single H atom adsorbed on monolayer 1T-ZrS₂ by PBEsol (remark: not checked against measurements) → adsorption energy from the free atom (negative if bound) -1.824 eV